DFT results

TiCo2Ge (Fm-3m), (110) surface, 8.2 Å film by LDA => density of states within about 0.2 eV of the Fermi level 0.864 states/eV per atom, largest spin moment on one atom 0.001 μB
Sr2TeBr2 (P-3m1, no. 164), (11-20) facet, 4.7 Å thin film by HSE12 => calculated band gap 4.12 eV
PbBPO5 (P3121), neutral O vacancy (next to 1 P), 24-atom cell by PBE0 => calculated widest gap near the Fermi level 5.338 eV, calculated gap between filled and empty levels 5.338 eV
PdZn5 (P-62m, no. 189) by PBEsol => energy of formation -0.25 eV/atom
Sc8RuCu2 (C2/m, no. 12), (110) facet, 8.9 Å thin film by r2SCAN+SOC => work function 3.17 eV
ZrSn4S10, phosphorus substitutional on sulfur (site 2 of 5) in a sheet, 1/20 substitution by r2SCAN => net spin moment of the cell 1 μB, largest spin moment on one atom 0.492 μB
Be3CdZn3S7 (R3m, no. 160), neutral zinc monovacancy (site 2 of 3), supercell of 42 atoms by r2SCAN+D4 (remark: doubtful: the moment doesn't fit the electron count, so bands are partly filled on this k-mesh) => net spin moment of the cell 0.859 μB, largest spin moment on one atom 0.313 μB
LaTiPO (P4/nmm, no. 129), arsenic substitutional on phosphorus, 1/8 substitution by r2SCAN => density of states within about 0.4 eV of the Fermi level 0.461 states/eV per atom
wurtzite BP (P63mc, no. 186), antimony substitutional on boron, 1/36 substitution by MGGAC => calculated widest gap near the Fermi level 1.314 eV, calculated gap between filled and empty levels 0.000 eV; vs observed: undoped BP (F-43m): band gap 2.0 eV (298 K)
ZrHf2Se6 (P-31m) by r2SCAN+D3(BJ) => energy of formation -1.57 eV/atom
Ga3Al3As4Sb2 (P3m1, no. 156), neutral gallium on the aluminum site (site 3 of 3), supercell of 48 atoms by PBEsol => mean outward shift of the defect site's first shell of neighbours -0.008 Å, largest shift of a host atom 0.028 Å
Ga4AlN3P2 (C2, no. 5), (100) facet, 11.5 Å thin film by PBEsol+D3 => ionization energy 5.37 eV